crystal & space group & case & method & remark & ¹⁴N Fermi contact hyperfine constant [MHz] & nitrogen-14 anisotropic hyperfine parameter (A∥ − a)/2 [MHz] & C$_{Q}$(¹⁴N) [MHz] & spin-up minus spin-down electron count in the atom's Voronoi cell [electrons] \\
\hline
wurtzite AlN & P6$_{3}$mc, No. 186 & complex of a lithium substitutional on aluminum and the hydrogen interstitial, charge +1, spin 1, about Cs symmetry, nucleus: N with 4 Al at 1.87 to 1.90 Å, 2.91 Å from the atom with the most spin, mean of 2 alike & DD-PBE0 on HSE06 geometries & the ground state is unsure & 1.44 & 1.49 & 0.26 & 0.051 \\